Compound, Symmetry, System, Theory, Mean atomic volume [Å³/atom]
Zr3Si3N8, P-6, -, PET-OMat-S+D3(BJ) (machine-learned potential), 13.5
Ge4ScBi3Te10, Pm, +1.5% biaxial strain in the (001) plane, DFT-PBEsol, 31.4